Calculated properties

Calculations on Si randomly substituted for Mo in molybdenum (Mo) (space group Im-3m) (defect-to-lattice-site ratio 6.0:100) with r2SCAN on PBEsol geometries yield an approx. Mo share of PDOS(EF) of 99 % and an approx. Si share of PDOS(EF) of 1 %. With r2SCAN+rVV10, we obtain for benzene adsorbed on amorphous SiO2 with 2.1 OSiMe3 and 2.1 OH per nm² (0.69 intact molecules per nm²) (remark: one small patch, and a learned potential made the glass; the surface is metastable, as it has a lower form) a shortest nonbonded C···H distance between adsorbate C and surface H of 2.30 Å. Calculations on (benzene)(1,3-cyclohexadiene)ruthenium adsorbed on clean TiN(100) (supercell area 1.16 nm², p_gas = 10 Pa) with transition-state theory on r2SCAN+rVV10 (remark: not checked against measurements; the adsorbed molecule has a nearly broken bond) yield a lg θeq for molecular adsorption at 250 °C, with no reactions considered of -3.4. With RPBE//rev-vdW-DF2, we obtain for NHNH* dissociation to 2 NH* on Ru(10-11) (remark: not checked against measurements) a reaction energy for separately adsorbed reactants and products of -1.67 eV. With LAK on r2SCAN geometries, we obtain for an O atom (bonded to 3 In and 1 Ga; 2.97 Å from the defect) at interstitial H (charge -1; as a hydroxyl; nearest metals Ga at 2.5 Å, Ga at 2.6 Å, Zn at 2.6 Å, In at 2.7 Å and Ga at 2.8 Å) in amorphous InGaZnO4 quenched at 270 K/ps (remark: such values missed their lab check; a learned potential made the glass; it may ionize in a larger cell; metals trap two of the electrons, and in HSE06 such forms are almost never as stable as charge +1; includes a lasting rearrangement of the glass) a ¹⁷O quadrupolar coupling constant C_Q of -3.07 MHz. With RPBE ΔSCF on r2SCAN+rVV10 geometries, we obtain for a C atom (bonded to 2 C and O, and to Si of the surface) of intact adsorbed acetylacetone (enol) on bare C54-phase TiSi2(001) (adsorbed at an areal density of 0.64/nm²) (remark: not checked against measurements; the thin slab distorts; the surface is metastable, as it has a lower form) a core-level C 1s binding-energy shift (relative to C bonded to O and 2 C in gaseous Hacac, 1.31, 1.38 and 1.49 Å from its heavy neighbours, after adding the adsorbate-free surface's work function) of -2.95 eV. Calculations on a Ga atom (bonded to 4 O at 1.83 to 1.90 Å) (the higher in coupling of 2 such) in In-Ga-O in the amorphous phase (In:Ga at. ratio 1:1) (quenched structure 3, no defects) with HSE06 on r2SCAN geometries (remark: such values missed their lab check; a learned potential made the glass) yield a quadrupole interaction constant C_Q of the ⁷¹Ga nucleus of 17.7 MHz. With HSE06-D3(BJ)//r2SCAN+rVV10, we obtain for the reaction [C5H13O2Si]* + Ru(tmm)(CO)3 → [C5H13O2Si]Ru(tmm)(CO)2* + CO (Ru(tmm)(CO)3 = tricarbonyl(trimethylenemethane)ruthenium) at a full inhibitor layer of trimethoxy(propyl)silane (bound by Si(nPr)(OMe)3 + H* → SiC5H13O2* + CH4O; 2.3 per nm²), less one molecule per cell, on hydroxylated (-111) surface of monoclinic ZrO2, with 4.5 bridging OH groups per nm² (simulation cell cross-section 1.33 nm²) (remark: not checked against measurements; from a constrained structure, not a true saddle) an apparent barrier (transition state vs. separated reactants) of 2.59 eV and a ΔE‡ (from the adsorbed state) of 3.75 eV.